GGA-PBEsol predicts that CeMnSi in P4/nmm, no. 129 has a D(E) averaged from about 0.4 eV below to about 0.4 eV above E<sub>F</sub> of 1.981 states/eV per atom.
GGA-PBEsol predicts that a CaAuBiSe<sub>3</sub>(100) slab in P2<sub>1</sub>/m, no. 11 (15.1 Å slab) has a specific surface energy of 0.48 J/m^2.
HISS gives La8Si5As in I-4 a D(E) averaged from about 0.4 eV below to about 0.4 eV above E<sub>F</sub> of 0.533 states/eV per atom.
HSE predicts that Mg5ZnS5Se in R3 has an enthalpy of formation of -1.42 eV atom⁻¹.
SOGGA gives Ta3VW2 in P4/mmm (remark: doubtful: it includes the strain energy of another functional's geometry) an enthalpy of formation of -0.04 eV atom⁻¹.
HSE12s predicts that a MnGaGe(100) slab in I4/mmm, no. 139 (7.8 Å slab) has a calculated band-gap energy of 0.00 eV.
r²SCAN predicts that Pb<sub>3</sub>CdSnTe<sub>5</sub> in Cm, no. 8 (remark: doubtful) has an electron band mass of 0.13 m_e.
MACE-MPA-0 (machine-learned potential) predicts that SnGeSiO6 in P312 has an elastic modulus C<sub>44</sub> of 124.8 GPa, a VRH Poisson's ratio of 0.254, a longitudinal sound speed in the polycrystalline material of 8.040 km/s, a S-wave velocity of the polycrystalline material of 4.617 km/s and a Debye temperature from elastic constants of 709.9 K.
vdW-DF3-opt2 predicts that a neutral Te vacancy in Cs3RbTe2 in P-4m2 (24-atom cell, from the pure elements) has an E<sub>form</sub> of 3.52 eV.
HSE06+D3(BJ) predicts that a neutral Te vacancy (site 5 of 5) in Zr2Pd3Te10 in P-1 (30-atom cell) (remark: doubtful: the average over energy may be far from the value at the Fermi level itself, and can even change the other way) has a D(E) averaged from about 0.4 eV below to about 0.4 eV above E<sub>F</sub> of 0.336 states/eV per atom.
GGA-PBEsol predicts that a Fe<sub>2</sub>Ni(001) slab in Cmcm, no. 63 (3.4 Å slab) has a specific surface energy of 2.62 J/m^2.
LAK predicts that Sr<sub>5</sub>Ta<sub>2</sub>Sb<sub>2</sub>O<sub>15</sub> in P3m1, no. 156 (remark: doubtful: it includes the strain energy of another functional's geometry) has an alloy formation enthalpy from the P-3m1 parent compounds Sr<sub>5</sub>Ta<sub>4</sub>O<sub>15</sub> and Sr<sub>5</sub>Sb<sub>4</sub>O<sub>15</sub> of -13.40 meV/atom.
HSE06+SOC predicts that P substituting for O in Cs2RbOCl in Cmcm (1 in 6) has a calculated largest energy gap near the Fermi level of 1.430 eV, a calculated energy gap between occupied and unoccupied states of 1.430 eV, a net spin magnetization integrated over the cell of 1 Bohr magnetons, a largest atomic spin magnetic moment of 0.330 Bohr magnetons and a maximum on-site orbital magnetic moment (absolute value) of 0.012 Bohr magnetons.
r²SCAN gives Ta2Al in I4/mcm a calculated band-gap energy of 0.00 eV. In experiments on Ta2Al (P42/mnm), the band gap is 0 eV (metallic, no gap).
r²SCAN predicts that Ca<sub>3</sub>Cu<sub>3</sub>Ga<sub>6</sub>Sn<sub>2</sub>Si in C2, no. 5 has an enthalpy of formation of -0.36 eV atom⁻¹.
HSE gives substitutional Zn on the Ge site (site 1 of 2) in HfCo<sub>4</sub>Ge<sub>6</sub> in I-42m, no. 121 (site fraction 1/18) a substitution energy of -0.11 eV.
HSE predicts that Si substituting for Al (next to 4 Sb) in In2AlAsSb2 in P3m1 (25% Si) (remark: doubtful: the moment doesn't fit the electron count, so bands are partly filled on this k-mesh) has a calculated energy gap between occupied and unoccupied states of 0.000 eV, a net spin magnetization integrated over the cell of 0.778 Bohr magnetons and a largest atomic spin magnetic moment of 0.157 Bohr magnetons.
vdW-DF predicts that a (001) film of La3Pt2Cu4 (about 8 Å thick ({10-11} on the underlying hexagonal axes), with Au for the outermost Cu) has a work function of 3.13 eV.
GGA-PBEsol gives substitutional Lu on the Ra site in Ra<sub>2</sub>SrPtO<sub>6</sub> in Fm-3m, no. 225 (site fraction 1/8) a D(E) averaged from about 0.4 eV below to about 0.4 eV above E<sub>F</sub> of 0.606 states/eV per atom.
GGA-PBEsol predicts that Ru2IrO6 in P-3m1 has a calculated band-gap energy of 0.00 eV.
MS-B86bl predicts that a neutral Mo-on-Hf antisite (site 2 of 2) in Hf2Ta5MoC6 in P1 (28-atom cell, from the pure elements) (remark: doubtful: it includes the strain energy of another functional's geometry) has an E<sub>form</sub> of 2.00 eV.
r²SCAN gives a Cs<sub>2</sub>Ga<sub>3</sub>(101) slab in I4/mmm, no. 139 (5.8 Å slab) an E<sub>vac</sub> − E<sub>VBM</sub> of 1.48 eV.
HSE predicts that the (101) surface of Ba2TeH2 in I4/mmm (12.4 Å film) has an E<sub>vac</sub> − E<sub>VBM</sub> of 3.01 eV.
HLE17 predicts that CuPN2 in I-42d has a calculated largest energy gap near the Fermi level of 2.789 eV and a calculated energy gap between occupied and unoccupied states of 2.789 eV.
SG4 gives BaSrAl4 in F-43m a D(E) averaged from about 0.4 eV below to about 0.4 eV above E<sub>F</sub> of 0.507 states/eV per atom.
r2SCAN+SOC predicts that W<sub>16</sub>Ge<sub>4</sub>GaSi<sub>27</sub> in I4mm, no. 107 has a D(E) averaged from about 0.4 eV below to about 0.4 eV above E<sub>F</sub> of 0.161 states/eV per atom.
HSE gives a neutral C vacancy defect (site 1 of 3) in TaNb<sub>4</sub>C<sub>5</sub> in R-3m, no. 166 (40-atom host supercell) a D(E) averaged from about 0.4 eV below to about 0.4 eV above E<sub>F</sub> of 0.311 states/eV per atom.
GGA-PBEsol gives Ba2SrZn3O6 in C2 a static dielectric constant κ of 14.5.
r²SCAN gives substitutional As on the Ti site in Ti<sub>3</sub>Pt in Pm-3n, no. 223 (site fraction 1/24) a substitution energy of -0.29 eV.
HSE gives a film with its surfaces parallel to the (110) planes of Fe<sub>2</sub>CuAl<sub>3</sub> (approximately 8 Å thick, with Ag on the outermost Cu sites) a D(E) averaged from about 0.2 eV below to about 0.2 eV above E<sub>F</sub> of 0.198 states/eV per atom, a degree of spin polarisation around E<sub>F</sub> of 23.81 % and a largest atomic spin magnetic moment of 2.860 Bohr magnetons.
GGA-PBEsol gives Ba3SrMg2Si4O14 in Cm a volume per atom of 14.7 Å³/atom.
WC gives a neutral Zr-on-Cu antisite defect in Zr<sub>3</sub>CuAl<sub>3</sub>Si<sub>2</sub> in P31m, no. 157 (54-atom host supercell) a D(E) averaged from about 0.4 eV below to about 0.4 eV above E<sub>F</sub> of 0.510 states/eV per atom.